Relaxed structures from a DFT study of these cases:
- the reaction Mg(SCH3)* + Cl* + CH3SH(g) → Mg(SCH3)2* + HCl(g) at a top Mg atom (originally bonded to 5 Cl) on MgCl2(10-14)
- the reaction Mg(SCH3)2* → Mg vacancy + Mg(SCH3)2(g) at a top Mg atom (originally bonded to 5 Cl) on MgCl2(10-14)
- the reaction Mg* + 2 Cl* → Mg vacancy + MgCl2(g) at a top Mg atom (originally bonded to 5 Cl) on MgCl2(10-14)
- the reaction Mg* + 2 Cl* + 2 CH3SH(g) → Mg vacancy + Mg(SCH3)2(g) + 2 HCl(g) at a top Mg atom (originally bonded to 5 Cl) on MgCl2(10-14)
- the etch reaction MgCl2(s) + 2 CH3SH(g) → Mg(SCH3)2(g) + 2 HCl(g) of bulk MgCl2 (R-3m)
- a top Mg atom (originally bonded to 5 Cl) carrying 1 SCH3 (the surface has 1 Cl fewer) on MgCl2(10-14)
- a top Mg atom (originally bonded to 5 Cl) carrying 2 SCH3 (the surface has 2 Cl fewer) on MgCl2(10-14)

They can include metastable forms and reference structures, such as a clean host or a free molecule. Learned potentials proposed many of the starting structures, and made any amorphous part.

A slab (2 C, 46 Cl, 6 H, 24 Mg and 2 S atoms), relaxed in r2SCAN+rVV10 with the first 18 atoms held:
80
Lattice="13.0282 0 0 -5.1109 11.9838 0 0 0 27.5" pbc="T T F"
Cl 9.892 1.832 6.002
Cl 6.869 3.83 6.003
Cl 3.846 5.826 6.003
Cl 0.823 7.823 6.002
Cl -2.2 9.82 6
Cl 7.805 11.818 6
Cl 5.068 1.102 6.438
Cl 2.045 3.099 6.439
Cl -0.978 5.096 6.438
Cl 9.027 7.093 6.437
Cl 6.004 9.091 6.437
Cl 2.981 11.088 6.437
Mg 7.574 1.609 6.532
Mg 4.551 3.606 6.533
Mg 1.528 5.603 6.533
Mg -1.496 7.6 6.531
Mg 8.51 9.597 6.531
Mg 5.486 11.595 6.531
Mg 4.96 0.943 8.918
Cl 7.424 1.403 8.95
Mg 1.921 2.931 8.933
Mg -1.085 4.917 8.932
Mg 8.923 6.93 8.917
Mg 5.902 8.923 8.905
Cl 8.38 9.378 8.948
Mg 2.866 10.929 8.906
Cl 2.515 0.511 8.976
Cl -0.523 2.498 8.998
Cl 4.396 3.397 8.964
Cl 9.485 4.514 8.976
Cl 1.384 5.386 8.968
Cl 6.463 6.497 8.982
Cl -1.627 7.376 8.963
Cl 3.442 8.5 8.989
Cl 0.415 10.493 8.982
Cl 5.343 11.378 8.951
Cl 4.907 0.863 11.431
Cl 9.906 1.986 11.423
Cl 8.872 6.852 11.43
Cl 5.884 8.856 11.397
Cl 2.812 10.885 11.397
Cl 7.942 11.89 11.423
Mg 2.46 0.416 11.489
Cl 1.847 2.83 11.46
Cl 6.923 4.001 11.508
Mg 9.421 4.427 11.491
Cl -1.148 4.809 11.46
Mg 6.417 6.444 11.5
Mg 3.431 8.482 11.493
Cl -2.062 9.936 11.508
Mg 0.386 10.429 11.5
Mg -0.628 2.338 11.551
Cl 3.931 6.018 11.617
Cl 0.968 7.976 11.617
Mg 9.751 1.766 13.866
Mg 6.82 3.851 13.942
Cl 3.451 8.513 13.947
Mg -2.16 9.782 13.941
Mg 7.802 11.662 13.868
Cl 2.402 0.272 13.968
Cl 9.309 4.317 13.969
Cl 6.415 6.385 14.025
Cl 0.33 10.404 14.026
S 5.348 11.385 14.008
S -0.79 2.094 14.106
Mg 3.954 6.017 14.076
Mg 0.956 7.997 14.076
H 1.179 3.46 14.306
H -0.31 4.44 14.315
Cl 4.498 3.723 14.51
Cl -1.367 7.596 14.508
Cl 7.464 1.638 14.566
Cl 8.58 9.507 14.569
C 0.161 3.531 14.681
Cl 1.844 6.081 15.208
H 0.173 3.539 15.767
C 5.142 11.082 15.801
H 5.549 10.1 16.039
H 4.08 11.094 16.039
H 5.652 11.835 16.404

A slab (2 C, 46 Cl, 6 H, 24 Mg and 2 S atoms), relaxed in r2SCAN+rVV10 with the first 18 atoms held:
80
Lattice="13.0282 0 0 -5.1109 11.9838 0 0 0 27.5" pbc="T T F"
Cl 9.892 1.832 6.002
Cl 6.869 3.83 6.003
Cl 3.846 5.826 6.003
Cl 0.823 7.823 6.002
Cl -2.2 9.82 6
Cl 7.805 11.818 6
Cl 5.068 1.102 6.438
Cl 2.045 3.099 6.439
Cl -0.978 5.096 6.438
Cl 9.027 7.093 6.437
Cl 6.004 9.091 6.437
Cl 2.981 11.088 6.437
Mg 7.574 1.609 6.532
Mg 4.551 3.606 6.533
Mg 1.528 5.603 6.533
Mg -1.496 7.6 6.531
Mg 8.51 9.597 6.531
Mg 5.486 11.595 6.531
Mg 4.957 0.932 8.918
Mg 1.938 2.929 8.917
Mg -1.092 4.932 8.919
Mg 8.915 6.928 8.923
Cl 3.442 8.493 8.943
Mg 5.896 8.929 8.919
Mg 2.874 10.922 8.916
Cl 2.5 0.507 8.983
Cl 7.437 1.386 8.961
Cl -0.515 2.51 9.003
Cl 4.414 3.384 8.952
Cl 9.488 4.505 8.997
Cl 1.384 5.384 8.952
Cl 6.463 6.508 8.972
Cl -1.645 7.39 8.951
Cl 8.361 9.385 8.961
Cl 0.422 10.497 8.971
Cl 5.345 11.379 8.963
Cl 4.905 0.841 11.431
Cl 1.918 2.857 11.423
Cl -1.141 4.886 11.424
Cl 3.926 5.923 11.421
Cl 8.845 6.854 11.44
Cl 0.88 7.944 11.41
Mg 3.352 8.363 11.442
Cl 5.802 8.822 11.444
Cl 2.817 10.792 11.433
Mg 2.453 0.435 11.508
Mg -0.55 2.462 11.523
Cl 6.971 3.966 11.45
Mg 9.443 4.433 11.53
Mg 6.4 6.407 11.488
Cl -2.113 9.966 11.454
Mg 0.362 10.411 11.489
Cl 13.011 0.002 11.588
Cl 10.015 1.989 11.579
Mg 3.745 5.68 13.841
Mg 0.706 7.669 13.821
Mg 6.793 3.722 13.869
Cl 3.209 8.163 13.934
Mg -2.272 9.726 13.867
Cl 2.454 0.272 14.022
Cl -0.528 2.472 13.953
Cl 9.31 4.361 14.02
Cl 6.242 6.236 13.967
Cl 0.257 10.187 13.977
Mg 9.935 1.909 14.062
Mg 7.89 11.905 14.06
S 7.516 1.405 14.2
Cl 1.423 5.463 14.361
Cl -1.603 7.493 14.38
Cl 8.436 9.569 14.372
Cl 4.471 3.502 14.465
H 3.987 10.731 14.79
H 5.446 9.767 15.089
S 10.975 0.141 15.376
C 4.855 10.613 15.434
C 7.085 0.965 15.923
H 2.091 11.873 16.04
H 6.043 1.226 16.101
H 4.532 10.433 16.458
H 7.719 1.475 16.646

A slab (2 C, 46 Cl, 6 H, 24 Mg and 2 S atoms), relaxed in r2SCAN+rVV10 with the first 18 atoms held:
80
Lattice="13.0282 0 0 -5.1109 11.9838 0 0 0 27.5" pbc="T T F"
Cl 9.892 1.832 6.002
Cl 6.869 3.83 6.003
Cl 3.846 5.826 6.003
Cl 0.823 7.823 6.002
Cl -2.2 9.82 6
Cl 7.805 11.818 6
Cl 5.068 1.102 6.438
Cl 2.045 3.099 6.439
Cl -0.978 5.096 6.438
Cl 9.027 7.093 6.437
Cl 6.004 9.091 6.437
Cl 2.981 11.088 6.437
Mg 7.574 1.609 6.532
Mg 4.551 3.606 6.533
Mg 1.528 5.603 6.533
Mg -1.496 7.6 6.531
Mg 8.51 9.597 6.531
Mg 5.486 11.595 6.531
Mg 4.966 0.941 8.92
Mg 1.935 2.928 8.921
Mg -1.094 4.922 8.919
Cl 1.386 5.378 8.948
Mg 8.911 6.924 8.921
Cl -1.648 7.382 8.947
Cl 3.44 8.505 8.939
Mg 5.895 8.931 8.92
Cl 0.426 10.498 8.942
Mg 2.878 10.931 8.916
Cl 2.513 0.509 8.981
Cl 7.442 1.394 8.967
Cl -0.522 2.502 9.026
Cl 4.42 3.384 8.956
Cl 9.485 4.497 9.023
Cl 6.461 6.507 8.979
Cl 8.356 9.389 8.955
Cl 5.342 11.387 8.967
Cl 4.925 0.812 11.44
Cl 1.93 2.854 11.424
Cl -1.116 4.892 11.415
Cl 3.941 5.93 11.4
Cl 8.843 6.888 11.423
Cl 0.879 7.912 11.365
Mg 3.346 8.355 11.433
Cl 5.789 8.839 11.442
Cl -2.136 9.954 11.406
Mg 0.329 10.36 11.438
Cl 2.788 10.791 11.446
Mg 2.46 0.432 11.501
Mg 6.409 6.423 11.501
Cl 13.019 0.017 11.575
Mg -0.547 2.471 11.563
Cl 6.995 3.988 11.566
Mg 9.463 4.457 11.559
Cl 10.015 2.005 11.739
Mg 3.731 5.667 13.813
Mg 0.684 7.61 13.78
Mg -2.285 9.664 13.819
Cl 3.163 8.144 13.915
Cl 0.214 10.116 13.918
Cl 2.475 0.226 14.008
Cl -0.439 2.5 14.002
Mg 6.853 3.94 14.023
Cl 9.437 4.562 13.994
Cl 6.206 6.346 14.006
Mg 7.93 11.862 14.032
H 4.329 10.592 14.213
Mg 10.08 2.094 14.257
Cl 4.498 3.483 14.3
Cl 1.422 5.423 14.343
Cl -1.613 7.441 14.347
Cl 8.435 9.513 14.305
H 2.151 11.932 14.669
H 5.861 0.875 15.231
H 5.51 9.695 15.181
C 4.875 10.579 15.151
S 11.02 0.083 15.299
S 7.87 2.199 15.308
C 6.912 0.658 15.413
H 4.171 10.543 15.981
H 7.026 0.231 16.408

A slab (2 C, 46 Cl, 6 H, 24 Mg and 2 S atoms), relaxed in r2SCAN+rVV10 with the first 18 atoms held:
80
Lattice="13.0282 0 0 -5.1109 11.9838 0 0 0 27.5" pbc="T T F"
Cl 9.892 1.832 6.002
Cl 6.869 3.83 6.003
Cl 3.846 5.826 6.003
Cl 0.823 7.823 6.002
Cl -2.2 9.82 6
Cl 7.805 11.818 6
Cl 5.068 1.102 6.438
Cl 2.045 3.099 6.439
Cl -0.978 5.096 6.438
Cl 9.027 7.093 6.437
Cl 6.004 9.091 6.437
Cl 2.981 11.088 6.437
Mg 7.574 1.609 6.532
Mg 4.551 3.606 6.533
Mg 1.528 5.603 6.533
Mg -1.496 7.6 6.531
Mg 8.51 9.597 6.531
Mg 5.486 11.595 6.531
Mg 4.957 0.945 8.912
Cl 7.425 1.403 8.949
Mg 1.917 2.928 8.928
Mg -1.09 4.921 8.94
Mg 8.924 6.926 8.926
Mg 5.908 8.925 8.907
Cl 8.383 9.375 8.949
Mg 2.875 10.935 8.903
Cl 2.506 0.509 8.962
Cl -0.534 2.497 8.993
Cl 4.389 3.396 8.961
Cl 9.493 4.518 9.019
Cl 1.379 5.381 8.968
Cl 6.468 6.502 8.985
Cl -1.627 7.378 8.965
Cl 3.448 8.502 8.971
Cl 0.423 10.498 8.974
Cl 5.35 11.38 8.951
Cl 4.889 0.867 11.418
Cl 6.913 3.991 11.44
Cl 5.876 8.846 11.404
Cl 2.828 10.878 11.393
Cl 7.928 11.859 11.425
Mg 2.443 0.406 11.471
Cl 9.898 1.984 11.469
Mg -0.644 2.326 11.523
Cl 1.835 2.814 11.454
Cl -1.131 4.808 11.48
Mg 6.407 6.422 11.508
Cl 8.863 6.865 11.458
Mg 3.426 8.466 11.465
Cl -2.057 9.939 11.473
Mg 0.396 10.442 11.483
Mg 9.436 4.454 11.567
Cl 3.91 6.003 11.577
Cl 0.965 7.984 11.582
Mg 6.699 3.636 13.844
Mg 9.729 1.632 13.919
Cl 3.452 8.501 13.922
Mg -2.152 9.795 13.894
Mg 7.785 11.613 13.867
Cl 2.387 0.249 13.966
S -0.782 2.027 14.045
Mg 3.926 5.975 14.031
Cl 6.35 6.318 14.011
Mg 0.994 8.019 14.034
Cl 0.324 10.408 13.997
S 9.139 4.108 14.072
Cl 5.399 11.348 14.142
Cl 7.35 1.342 14.21
H -0.216 4.334 14.345
H 1.213 3.287 14.472
Cl 4.402 3.645 14.455
Cl -1.331 7.623 14.46
Cl 8.579 9.448 14.482
C 0.167 3.401 14.748
Cl 1.808 6.051 15.139
H 9.244 6.255 15.141
C 9.588 5.257 15.405
H 10.666 5.264 15.53
H 0.072 3.397 15.831
H 9.106 4.926 16.322

A molecule (2 C, 6 H, 1 Mg and 2 S atoms), relaxed in r2SCAN+rVV10:
11
pbc="F F F"
Mg 0.799 0.462 0.118
S 1.384 0 -2.044
C 1.158 -1.817 -2.176
H 0.128 -2.112 -1.989
H 1.411 -2.09 -3.199
H 1.822 -2.356 -1.504
S 0.213 0.921 2.281
C -1.471 1.637 2.13
H -2.167 0.942 1.666
H -1.816 1.841 3.142
H -1.462 2.572 1.575
